DFT results

[r2SCAN] CsKNaSb [F-43m]: E_f = -0.54 eV/atom
[HSE06] Cl5CsSr2 [I-4m2]: theoretical energy gap = 4.83 eV